Computed values

BaSn₂Bi (P4/mmm) / r2SCAN+rVV10 / ⟨ε_2^inter⟩ (λ = 800–2500 nm): 46.5 / average C_abs/V of a small sphere in water (λ = 700–1350 nm): 2.62 μm² per μm³ / average C_abs/V of a small sphere in water (λ = 400–700 nm): 15.0 μm² per μm³
PbCuAsO₄ (P2/c) / HSE06+D3 / theoretical minimum vertical gap between the valence and conduction bands: 3.11 eV / density: 6.09 g/cm3 / E_compound − E_competing phases: 30 meV per atom
AuCu3-type YSn3 (Pm-3m) / DFT (r2SCAN) / K_0: 63 GPa
MgB₂O₄ (C2/c), temperature: 300, mass of: Mg, mass: 50.9 / Boltzmann equation in PET-MAD, on a structure that the potential relaxed and DFT didn't, with Mg's mass set to 50.9 / relative coherence contribution to the lattice thermal conductivity at 300 K (BTE, machine-learned potential, mass of one element modified): 3.53 % / Γ_4ph/Γ_total of heat-carrying modes (300 K, MLIP-based BTE, modified mass for one element): 5.9 % / mean free path above which phonons carry half of the heat at 300 K (Boltzmann transport equation, machine-learned potential, altered mass for one element): 18.4 nm / a-axis phonon thermal conductivity κ_ph at T = 300 K (Boltzmann transport, machine-learned force field, one element's mass artificially changed): 8.99 W/m-K / MLIP-based phonon thermal conductivity in the b direction at 300 K from Boltzmann transport theory with one element's mass artificially altered: 12.56 W/m-K / lattice thermal conductivity along the c axis at 300 K (BTE, machine-learning potential) with the atomic mass of one element changed: 17.85 W/m-K
In₅As₃S₃ (Pmm2), temperature: 300 / Boltzmann equation in r2SCAN / orientation-averaged phonon thermal conductivity at 300 K from r²SCAN Boltzmann transport calculations: 5.26 W/m-K / mean relative spectral width of the phonon modes at 300 K from Boltzmann transport theory at the r²SCAN level: 1.65 % / ratio of coherence conductivity κ_c to total lattice thermal conductivity κ_L at 300 K (BTE with the r2SCAN functional): 1.51 %
PbSn(BO₃)₂ (R-3) / hybrid DFT (HSE06) / BTE-calculated a-axis lattice thermal conductivity κ_L at T = 300 K at the HSE06 level: 4.88 W/m-K / bb component of the lattice thermal conductivity tensor at 300 K (BTE with HSE06 force constants): 4.88 W/m-K / lattice thermal cond. κ_latt ∥ c (T = 300 K, HSE06, Boltzmann eq.): 2.78 W/m-K / phonon mean-free-path at a normalised accumulated thermal conductivity of 0.5 at 300 K (Peierls–Boltzmann equation, HSE06): 13.9 nm / mean phonon thermal conductivity κ_ph at 300 K for isotopically pure material (Boltzmann transport, HSE06): 4.25 W/m-K / Γ_4ph/Γ_total of heat-carrying modes (300 K, BTE, HSE06): 12.2 %
Na₂Bi₄O₇ (C2/c) / r2SCAN+rVV10 with the gap of HSE06, with independent particles / imaginary part of the film's refractive index at 633 nm: 0.00 / refractive index n of the film at 633 nm: 2.15
Ta₂Cu (I4/mmm) / r2SCAN, for the best-conducting or the mean polarisation (remark: above a zero of ε1 at 2.11 eV that is too damped to count) / lowest plasmon resonance energy (max-conductivity or avg. polarization): 19.99 eV
HfZr₂O (C2/c), start: r²SCAN / G0W0 from r2SCAN / G0W0 electron lifetime at 2 eV: 5.4 fs / G0W0 electron inelastic mean free path at 2 eV: 1.6 nm / inelastic lifetime τ of 2 eV holes in the G0W0 approximation: 3.5 fs / hole λ_inel (2 eV, G₀W₀): 0.8 nm / G0W0 electron inelastic mean free path at 5 eV: 0.4 nm
ScMn2 (Cmcm) / DFT (r2SCAN) / shear modulus G: 60 GPa / Young's modulus: 138 GPa
CsMgI₃ (P6₃/mmc) / HSE06, on the structure from r2SCAN+rVV10, of the electrons alone, at long wavelengths / Δn (HSE06): 0.020 / n (HSE06): 1.863
Ni₄(PO₄)₃ (I-42d) / r2SCAN+U / ΔE_f: -1.93 eV per atom
AgSbTeO₆ (P-31c) / perturbation theory (r2SCAN) / ε_∞ used in AMSET: 4.0
BiMoO4 (Cmcm) / Boltzmann equation in the hybrid HSE06 / fractional contribution of the wave-like channel to κ_ph at T = 300 K (BTE, HSE06 force constants): 21.48 % / mean frequency-normalised phonon linewidth at 300 K from HSE06 Boltzmann transport: 4.55 %
ZrNb₂C₂ (Immm) / r2SCAN, from the Fermi surface / ⟨ω_p⟩: 4.06 eV
ullmannite-type BiIrSe / r2SCAN+rVV10 with the gap of HSE06, with independent particles / imaginary part of the film's refractive index at 193 nm: 2.38 / refractive index n of the film at 193 nm: 1.80